Computed values

Crystal & Space group & Case & Theory & E$_{form}$ [eV per atom] & experiment \\
\hline
Mg$_2$MnNb$_2$O$_8$ & C2/c, no. 15 & - & r2SCAN+U & -2.93 & - \\
BaAu$_2$GeSe$_4$ & I222, no. 23 & - & r2SCAN+rVV10 & -0.77 & - \\
BaPt$_5$As & P4/mmm, no. 123 & - & r²SCAN & -0.22 & - \\
Zn15BeTi16O48 & R3 & - & r2SCANh & -2.69 & - \\
Sc4SbS2 & Cmcm & - & r2SCAN+rVV10 & -1.61 & - \\
La$_3$Zn$_{11}$ & Immm, no. 71 & - & rev-vdW-DF2 & -0.35 & - \\
Ba$_3$Ag$_4$Sn$_4$ & Immm, no. 71 & - & r2SCAN+rVV10 & -0.51 & - \\
CsNaAu$_2$ & Pnma, no. 62 & - & r²SCAN & -0.33 & - \\
Ag$_{15}$PbCdIn$_{15}$Se$_{16}$S$_{16}$ & C2, no. 5 & no spin & HSEsol & -0.53 & - \\
Sc$_{16}$H & P-3m1, no. 164 & no spin & r²SCAN & -0.02 & - \\
Pb2Sn2P3 & R-3m & - & r2SCAN+rVV10 & -0.02 & - \\
La$_4$CoCu$_3$ & Pm, no. 6 & - & r2SCAN+rVV10 & -0.08 & - \\
K$_4$SeCl$_2$ & I4$_1$/amd, no. 141 & - & r2SCAN+rVV10 & -1.82 & - \\
Mg$_3$Pd$_3$Zn$_2$ & R3m, no. 160 & - & r²SCAN & -0.54 & - \\
Ca$_6$PbO$_8$ & Fm-3m, no. 225 & - & HSE & -2.58 & - \\
AgCu$_2$PSe$_4$ & I-42m, no. 121 & - & r2SCAN+rVV10 & -0.18 & - \\
MnFeSi2 & P21 & - & r²SCAN & -0.29 & - \\
TiVMo$_2$ & Fm-3m, no. 225 & - & r²SCAN & -0.06 & - \\
Sr$_{16}$Mn$_7$RhMo$_8$O$_{48}$ & P1, no. 1 & - & r2SCAN+U & -2.61 & - \\
Cu16B15AsSe32 & I-4 & - & r2SCANh & -0.20 & - \\
Ge$_3$Se$_4$ & C2/m, no. 12 & - & r2SCAN+rVV10 & -0.16 & - \\
In$_7$Ga$_{24}$TiN$_{32}$ & P-43m, no. 215 & - & r2SCANh & -0.51 & - \\
Sr2MgTi3O9 & P4/mmm & - & r2SCAN+rVV10 & -3.30 & - \\
inverse spinel NiFe$_2$O$_4$ & Imma, no. 74 & - & r2SCAN+rVV10 & -1.62 & NiFe2O4 (cubic, Fd-3m): formation enthalpy = -1077 kJ/mol \\